* monoclinic Sr$_{2}$Sb$_{2}$O$_{5}$ [C2/m, no. 12]: N12 static relative permittivity 16.7
* Sr2ScNbO6 [C2/m], +3.6% shear strain between [001] and [010]: DFT (r2SCAN) static relative permittivity 40.3
* monoclinic BaSrMgP$_{2}$ [Cm, no. 8]: r2SCAN+D4 static relative permittivity 14.9
* monoclinic Sr$_{2}$SnO$_{2}$SeS [Cm, no. 8], +0.5% biaxial strain in the (100) plane: DFT-PBEsol static relative permittivity 18.6
* CaPtH₄ [Immm, orthorhombic]: DFT (r2SCAN) static relative permittivity 15.4
* monoclinic Li$_{2}$ZrSe$_{3}$ [C2/m, no. 12]: DFT (r2SCAN) static relative permittivity 27.9
* KCuCl2 [I-42d], +1.5% biaxial strain in the (001) plane, other dimensions held: r2SCAN+D4 static relative permittivity 9.9
* triclinic Zn$_{5}$S$_{3}$TeSe [P1, no. 1]: DFT-PBEsol static relative permittivity 10.1